Simulation summary

## tetragonal Ta2WB2 in No. 127
DFT-HSE06 results
remark: doubtful: it includes the strain energy of another functional's geometry
formation enthalpy: -0.79 eV/atom

## trigonal Ta2Zr2CN in No. 156
SOGGA results
near-Fermi-level density of states (DOS, window half-width ≈ 0.2 eV): 0.609 states/eV per atom

## Cu4S3O in I-42m
DFT-HSE06 results
formation enthalpy: -0.14 eV/atom

## MgPtPdAl in F-43m
SevenNet-l3i5 (machine-learned potential) results
wavenumber of the lowest-lying optical phonon at the Brillouin zone centre (negative if imaginary): 114.4 1/cm

## tetragonal NiAg3 in No. 123
DFT-PBEsol results
remark: without LO-TO splitting
highest phonon wavenumber at q = 0 (without LO–TO splitting): 223 1/cm

## rhombohedral Cu3AsSeS3 in No. 160
DFT-HSE06 results
average volume per atom: 19.2 Å³ per atom

## tetragonal CuMgZnAlTe4 in No. 82
PBEsol+U results
electron effective mass: 0.13 m0

## FePt3B2 in Fmm2
PET-OMat-S (machine-learned potential) results
remark: without LO-TO splitting
highest phonon wavenumber at q = 0 (without LO–TO splitting): 360 1/cm

## tetragonal Pt2AgGa in No. 123
DFT-r2SCAN results
unit-cell edge length a: 2.896 Å
length of lattice vector c: 7.357 Å
mass per unit volume: 15.28 g cm⁻³
⟨dNN⟩: 2.678 Å

## orthorhombic BaSnF4 (barium tetrafluorostannate) in No. 38, at the lattice parameters of BaGeF4
SG4 results
wavenumber of the lowest-lying optical phonon at the Brillouin zone centre (negative if imaginary): 88.44 1/cm
average high-frequency dielectric constant: 2.874
directionally averaged long-wavelength refractive index: 1.695

## tetragonal TiZn2Sn in No. 123
DFT-PBEsol results
near-Fermi-level density of states (DOS, window half-width ≈ 0.2 eV): 0.329 states/eV per atom
mean carrier speed at the Fermi energy: 5.872 10⁵ m/s
VRH shear modulus G: 63.80 GPa
Young's modulus (Voigt–Reuss–Hill average): 159.8 GPa
second-order elastic constant C11: 192.1 GPa
second-order elastic constant C12: 74.75 GPa

## wurtzite cadmium selenide in No. 186, -1.5% axial strain in the [11-20] direction
TPSSh results
calculated bandgap energy: 1.36 eV
measured: unstrained CdSe (hexagonal, P63mc): band gap = 1.8 eV

## hexagonal InS (indium monosulfide) in No. 194
DFT (LDA) results
calculated bandgap energy: 0.57 eV
measured: InS (β, orthorhombic, Pnnm): band gap = 2.07 eV (indirect)

## tetragonal ScPd5S in No. 123
DFT (LDA) results
remark: doubtful: the average over energy may be far from the value at the Fermi level itself, and can even change the other way
near-Fermi-level density of states (DOS, window half-width ≈ 0.2 eV): 0.445 states/eV per atom

## rhombohedral YFe2Zn in No. 160
DFT-r2SCAN results
magnetization M: 1.01 μB per atom

## orthorhombic Ta4CoCuAl4 in No. 38
PBEsol+DMFT results
maximum long-time d-shell magnetic moment in the paramagnetic phase: 0.501 μB
largest instantaneous d-electron local moment: 1.454 μB
mass enhancement m*/m: 1.347

## Ca2PdNiZn in Imm2, +3% biaxial strain in the (001) plane, other dimensions held
DFT-PBEsol results
wavenumber of the lowest-lying optical phonon at the Brillouin zone centre (negative if imaginary): 97.28 1/cm

## tetragonal CaMgAsBr in No. 129
DFT-r2SCAN results
remark: without LO-TO splitting
highest phonon wavenumber at q = 0 (without LO–TO splitting): 284 1/cm

## monoclinic Sc2ZrPdPt2 in No. 15, (001) biaxial strain, ε∥ = +2%, ε⊥ = 0
r²SCAN+SOC results
near-Fermi-level density of states (DOS, window half-width ≈ 0.4 eV): 0.483 states/eV per atom

## tetragonal TiNi2Al3 in No. 123
PBEsol+DMFT results
calculated bandgap energy: 0.00 eV

## trigonal Sn3ZrSe8 in No. 164
DD-r²SCANH results
calculated bandgap energy: 1.23 eV

## orthorhombic Ca3SnF2 in No. 63, biaxial ε∥ = -0.8%, (001) plane
DFT-PBEsol results
remark: doubtful
average high-frequency dielectric constant: 10.81
directionally averaged long-wavelength refractive index: 3.288

## tetragonal Ca4Se3Te in No. 139
DFT-r2SCAN results
static relative permittivity: 12.1

## monoclinic AlGa2P2Sb in No. 8
PET-OMAD-S (machine-learned potential) results
average volume per atom: 22.6 Å³ per atom

## Ti3Pt3Ge2C in I-4m2
TASK results
calculated bandgap energy: 0.93 eV

## CaCuO2 in Cmmm
DFT-HSE06 results
average volume per atom: 11.7 Å³ per atom

## La2Ir2Cu in Immm
PET-OMat-S (machine-learned potential) results
average volume per atom: 21.7 Å³ per atom

## tetragonal Pt3Ni2Au in No. 123, at a pressure of 10 GPa
DFT-HSE06 results
remark: doubtful
average volume per atom: 13.9 Å³ per atom

## orthorhombic Hf4ON in No. 65
DFT-r2SCAN results
formation enthalpy: -1.58 eV/atom

## monoclinic GaIn4As5 in No. 8
DFT-PBEsol results
wavenumber of the lowest-lying optical phonon at the Brillouin zone centre (negative if imaginary): 46.77 1/cm

## tetragonal In2AlP2As in No. 119
RS-DDH results
calculated bandgap energy: 1.45 eV

## trigonal KLiCdO2 in No. 156
DFT-PBEsol results
maximum phonon frequency at Γ (simulation cell): 498.8 1/cm